Computed values

Within WC, Mg2ScAu (P4mm) (remark: doubtful) is found to have a mean magnitude of the group velocity on the Fermi surface of 5.232 10⁵ m/s.